the first transition state in the aqueous oxidation of the Si-Ge bond of Si(OH)3-GeH3 (a cluster model of SiGe) by HO2⁻, 3 further explicit waters, etchant at 1 mol/L, multistep oxidation; at this point: Si-O forms | B3LYP-D4/C-PCM | Si-Ge distance (bond to the leaving group) 2.387 Å | magnitude of the imaginary frequency 115 cm-1 | Si-O distance (forming bond) 2.340 Å | angle between the forming bond and the bond to the leaving group 80 degrees